First-principles data

Task: estimate the HISS result for a regular C-C bond with added H near the interface of SiO2 on the polar faces of 4H-SiC (model 4) (1.1 Å into the 4H-SiC from its (0001) silicon-face interface with SiO2 (interface 1)) (remark: one site in one model; shallow levels aren't counted; the passivant doesn't stay bonded at the defect; the defect moves or rebonds away from this site).
Answer: stable charge state at the VBM of 4H-SiC 1 e and q at E_F = E_CBM (4H-SiC) -1 e